Calculated properties

Calculations on a vacant La site complexed with a F substitutional on O in hexagonal lanthanum oxide (charge -3, spin 1/2, on the O site with 4 La at a mean 2.39 Å, about Cs symmetry, nucleus: La with 7 O at 2.35 to 2.80 Å, 3.76 Å from the atom with the most spin, mean of 2 alike) with r2SCAN on HSE06 geometries (remark: hardly checked against measurements for such a metal; the orbital term is left out, and may be large; the isotropic part lacks core polarization) yield a ¹³⁹La Fermi contact hyperfine coupling of -8.63 MHz and a ¹³⁹La dipolar hyperfine term A_dip (A∥ = A_iso + 2A_dip) of 3.45 MHz.